Simulation summary

When an In atom (bonded to 5 O; 3.67 Å from the defect) at interstitial H (charge +1; as a hydroxyl; nearest metals Zn at 2.4 Å, In at 2.5 Å, In at 2.7 Å, In at 2.7 Å and Zn at 3.6 Å) in amorphous InGaZnO4 of low density (5.24 g/cm³) is calculated with r²SCAN (remark: not checked against measurements; a learned potential made the glass; without the cell's charged background, about 0.2 eV higher per unit of positive charge; with the core hole its sign may differ), the initial-state In 1s core-level binding energy shift relative to the In average in the defect-free film is -0.07 eV and the initial-state In 1s core-level binding energy shift relative to the same atom in the defect-free structure is 0.40 eV.